{"compound": "amorphous In-Ga-Zn-O (In:Ga:Zn = 1:3:2)", "system": "H atom (neighbours Ga at 1.55 Å (which has 3 O); nearest O at 2.58 and 2.84 Å) at an O vacancy holding one H (charge 0; as H on metal; the missing O was bonded to 3 Ga; nearest metals Ga at 1.7 Å, Ga at 2.0 Å, Ga at 2.1 Å, Ga at 3.4 Å and Ga at 3.6 Å)", "method": "r2SCAN", "remark": "not checked against measurements; a learned potential made the glass; this form is never the stable one in HSE06", "isotropic ¹H HFCC [MHz]": 66, "principal ¹H hyperfine coupling constant of least magnitude [MHz]": 59.3, "¹H hyperfine coupling tensor principal component (intermediate in magnitude) [MHz]": 59.6, "¹H hyperfine coupling tensor principal component (largest in magnitude) [MHz]": 79.0}
{"compound": "asymmetric 19° (5 2 -7 -16)/(1 5 -6 -17) grain boundary in hcp Ru", "method": "LAK + Landauer transport", "remark": "the same calculation in r2SCAN missed its lab check", "RA [fΩ m²]": 0.519, "mean electron reflection probability for incidence from the (5 2 -7 -16) grain [%]": 47.7, "mean electron reflection probability for incidence from the (1 5 -6 -17) grain [%]": 48.0, "areal Landauer conductance [×10¹⁵ S/m²]": 0.9215}
{"compound": "shorted FeCAP made of (001)-oriented Pca21 Hf0.5Zr0.5O2 and (111)-oriented, titanium-terminated TiN electrodes", "system": "ordered alloy slab spanning 8 cation planes, NaCl-structure TiN constrained to the film's in-plane lattice, one domain, abrupt interfaces, 1/2 extra oxygen per outermost cation at the top interface, P referenced to cubic fluorite and pointing away from that interface", "method": "TASK on r2SCAN+rVV10 geometries", "remark": "not checked against measurements; the film became distorted at an interface; the reference film became distorted at an interface", "change in the top electron barrier on going from the stoichiometric to the off-stoichiometric interface [eV]": -0.26}
{"compound": "NaCl-type AlN with 25% Zn and 25% Ti substitution on the cation sublattice", "system": "stress-free, Al24Zn12Ti12N48 SQS supercell, one configuration", "method": "LDA", "remark": "the same calculation in r2SCAN+rVV10 missed its lab check", "relative energy with respect to the wurtzite phase [meV per formula unit]": 136.8}